With AM05, we obtain for AlAuSc (P$\bar{6}$2c) (+1.6% (10$\bar{1}$0) biaxial strain, out-of-plane dimension fixed) a density of states N(E) averaged over approximately E$_{F}$ ± 0.4 eV of 0.487 states/eV per atom.

With GAM, we obtain for Ta$_{3}$Hf$_{2}$Si$_{4}$ (P2$_{1}$/c) a density of states N(E) averaged over approximately E$_{F}$ ± 0.4 eV of 0.344 states/eV per atom.

With DFT-LDA, we obtain for ReUB$_{4}$ (Cmmm) (remark: doubtful: the average over energy may be far from the value at the Fermi level itself, and can even change the other way) a density of states N(E) averaged over approximately E$_{F}$ ± 0.4 eV of 0.721 states/eV per atom.

With mBEEF, we obtain for TiCo2CuAlGa (Amm2) a density of states N(E) averaged over approximately E$_{F}$ ± 0.4 eV of 0.573 states/eV per atom.